Within PBEsol on HSE06 geometries, Ti on Hf's site next to interstitial H in HfZrO4 (Pc) (polar orthorhombic phase, Hf and Zr in alternate (001) planes, charge 0, spin 1/2, about C1 symmetry, nucleus: O with 1 Ti at 2.08 Å, 2 Zr at 2.13 to 2.24 Å and 1 Hf at 2.21 Å, 2.08 Å from the atom with the most spin) is found to have an isotropic hyperfine interaction with the oxygen-17 nucleus of 3.23 MHz, an A_dip(¹⁷O) (A∥ = A_iso + 2A_dip) of -2.46 MHz, a ¹⁷O quadrupole coupling constant of -0.76 MHz and an atomic spin population (Voronoi partitioning) of 0.020 electrons.

Within r²SCAN ΔSCF on r²SCAN+rVV10 geometries, a Ti atom (in C9H21O3Ti; bonded to 3 O, and to 2 O of the surface) of the adsorbed product of the step Ti(OiPr)4 → Ti(OiPr)3* + OiPr* on bare (1̄11) surface of monoclinic HfO₂ (0.76 nm⁻² coverage) (remark: not checked against measurements; the product may have lower forms; less sure, as electrons probably drifted into a level that the hole pulls down; less sure for a transition metal in a compound) is found to have a core-level Ti 2p3/2 binding-energy shift (relative to Ti bonded to 4 O in gaseous Ti(OiPr)4) of 0.54 eV and a final-state (screening) part of the Ti 2p3/2 shift (relative to Ti bonded to 4 O in gaseous Ti(OiPr)4) of -1.30 eV.